Simulation summary

| Formula | Symmetry | Case | Theory | Remark | Result |
|---|---|---|---|---|---|
| PtNO₂F₆ | Cmmm | at 2 GPa | r²SCAN+D3(BJ) | - | average DOS within approximately ±0.2 eV of the Fermi level 0.529 states/eV per atom; spin polarization near the Fermi level -93.87 %; highest spin magnetic moment among all atomic sites 0.470 μB |
| FeCo₂Pt₄Ni | P2/m | -1% (100) biaxial strain | N12 | - | average DOS within approximately ±0.2 eV of the Fermi level 1.159 states/eV per atom; spin polarization near the Fermi level -57.73 %; highest spin magnetic moment among all atomic sites 2.744 μB |
| CrPTe₃ | C2/m | -1% (001) biaxial strain | LDA | - | average DOS within approximately ±0.2 eV of the Fermi level 0.327 states/eV per atom; spin polarization near the Fermi level 7.26 %; highest spin magnetic moment among all atomic sites 3.249 μB |
| Sc4AsTe3 | Cmmm | - | OFR2 | - | average DOS within approximately ±0.2 eV of the Fermi level 0.583 states/eV per atom |
| ZrZn₂ | Fd-3m | with the lattice vectors of ZrCo₂ | BLYP | - | average DOS within approximately ±0.2 eV of the Fermi level 0.993 states/eV per atom |
| SbBSe | R-3m | (0001)-plane biaxial strain: +4.5%, cell clamped out of plane | rVV10 | - | average DOS within approximately ±0.2 eV of the Fermi level 0.154 states/eV per atom; strain-induced change in total energy 36.38 meV per atom; average of the two in-plane principal stresses (tension taken as positive) 5.854 GPa |
| MnPtCu2 | P4/mmm | - | r2SCAN | - | average DOS within approximately ±0.2 eV of the Fermi level 0.211 states/eV per atom; average Fermi velocity 7.430 10⁵ m/s; spin polarization near the Fermi level -11.44 %; highest spin magnetic moment among all atomic sites 4.172 μB; atomic orbital magnetic moment (most magnetic element) 0.014 μB |
| AgSb2Te4 | R-3m | - | SCAN+rVV10 | doubtful | average DOS within approximately ±0.2 eV of the Fermi level 0.482 states/eV per atom |
| LaTa₂Si₂ | I4/mmm | - | r2SCAN | - | average DOS within approximately ±0.2 eV of the Fermi level 0.326 states/eV per atom |
| HgS | Pm-3m | on the lattice of PbS | PBEsol | - | average DOS within approximately ±0.2 eV of the Fermi level 1.216 states/eV per atom; average Fermi velocity 3.723 10⁵ m/s |
| Cr5Te4 | I4/m | - | PBEsol | - | average DOS within approximately ±0.2 eV of the Fermi level 0.760 states/eV per atom; spin polarization near the Fermi level 14.23 %; highest spin magnetic moment among all atomic sites 0.186 μB |
| Rh₅AgP | P4/mmm | with the lattice vectors of Pd₅AgP | r2SCAN | - | average DOS within approximately ±0.2 eV of the Fermi level 1.053 states/eV per atom |